Simulation summary

PET-MAD-S 1.6 (machine-learned potential) predicts that CaLaIrIn [Amm2] has an energy of formation of -0.6 eV/atom. HSE06 hybrid DFT predicts that KBaP [F-43m] has an energy of formation of -0.8 eV/atom. r2SCAN meta-GGA predicts that BaCdIn3 [I-4m2] has an energy of formation of -0.5 eV/atom. r²SCAN+rVV10 gives HfCo2In [Fm-3m] an energy of formation of -0.3 eV/atom. MACE-MPA-0 (machine-learned potential) predicts that SrCd2Ag3 [P6/mmm] has an energy of formation of -0.2 eV/atom. r²SCAN+D4 gives Au2ZnSiS4 [Pmn21] (remark: doubtful: it includes the strain energy of another functional's geometry) an energy of formation of -0.5 eV/atom. r²SCAN+SOC predicts that TaMoIrPt [Pmmm] has an energy of formation of -0.5 eV/atom. HSE06 hybrid DFT gives ZrIr2In [Fm-3m] (remark: doubtful: it includes the strain energy of another functional's geometry) an energy of formation of -0.7 eV/atom. rVV10 gives MgPb2I6 [C2/m] an energy of formation of -1.1 eV/atom. mBEEF gives MoSnS3Se [C2/m] (remark: doubtful: it includes the strain energy of another functional's geometry) an energy of formation of -0.4 eV/atom. DFT-LDA predicts that BaAuCd3 [I4mm] has an energy of formation of -0.4 eV/atom. DFT (PBEsol) predicts that Mg2PtO4 [Cmmm] has an energy of formation of -1.9 eV/atom. DFT (PBEsol) gives Pb4S2SeTe [R3m] an energy of formation of -0.5 eV/atom. HSE06 hybrid DFT gives Al2PSb [Pmc21] an energy of formation of -0.5 eV/atom. r2SCAN meta-GGA predicts that ZrNi2Sb [P63/mmc] has an energy of formation of -0.6 eV/atom. PET-OMat-S (machine-learned potential) gives In2GaAsBi2 [Cm] an energy of formation of 0.1 eV/atom. OFR2 gives CoRh [Amm2] (remark: doubtful: it includes the strain energy of another functional's geometry) an energy of formation of 0.1 eV/atom. rSCAN gives Sc2Si3 [Fdd2] (remark: doubtful: it includes the strain energy of another functional's geometry) an energy of formation of -0.6 eV/atom. DFT (PBEsol) gives YScO4 [Cm] an energy of formation of -3.0 eV/atom. DFT (PBEsol) predicts that Pt2AuZn3 [P4/mmm] has an energy of formation of -0.4 eV/atom. HSE06 hybrid DFT gives ZnAg [P-3m1] (remark: doubtful: it includes the strain energy of another functional's geometry) an energy of formation of 0.0 eV/atom. As measured, ZnAg (phase not stated) has a formation enthalpy of -14.2 kJ/mol (298 K). PBEsol+D3(BJ) gives Mg2NaAlTe4 [I-42m] (remark: doubtful: it relaxed to a cell whose proportions differ from the given one's by over 8%) an energy of formation of -0.6 eV/atom. DFT (PBEsol) predicts that BiSb5As3Se3 [Cm] has an energy of formation of 0.0 eV/atom. RPA@r²SCAN gives Nb3Ru [P4/mmm] an energy of formation of -0.2 eV/atom. r²SCAN+rVV10 predicts that V4MoC4 [I4/m] has an energy of formation of -0.6 eV/atom. HSE06 hybrid DFT predicts that Sn2CGe [I-42d] (remark: doubtful: it includes the strain energy of another functional's geometry) has an energy of formation of 0.5 eV/atom. DFT-LDA gives Nb3Mn2Fe [P4/mmm] (remark: doubtful: it includes the strain energy of another functional's geometry) an energy of formation of -0.1 eV/atom. WC gives Ca2PF [Pmmn] an energy of formation of -2.3 eV/atom. r²SCAN+SOC predicts that Mg3ZnSe3Te [Pm] has an energy of formation of -1.2 eV/atom. SevenNet-0 (machine-learned potential) predicts that Sc4SbS4 [I4/m] has an energy of formation of -1.7 eV/atom. DFT (PBEsol) predicts that AuSi2P3 [Imm2] has an energy of formation of -0.2 eV/atom. BEEF-vdW predicts that Ti2V2NiZn [I-4m2] has an energy of formation of -0.1 eV/atom.